| Formula | Space group | Case | Functional | Result |
|---|---|---|---|---|
| TiCo5 | Cmmm | - | r²SCAN | volume per atom 11.4 Å3/atom |
| monoclinic Ge2SeS | P21/m | (001) face | r²SCAN+rVV10 | E_surf 0.24 J m⁻² |
| Ga2GeS | I-42d | - | r²SCAN | electronic part of the relative permittivity at the r²SCAN level 11.28 |
| LaMg4Ag2 | P42/mnm | (201) surface | r²SCAN | E_surf 0.94 J m⁻² |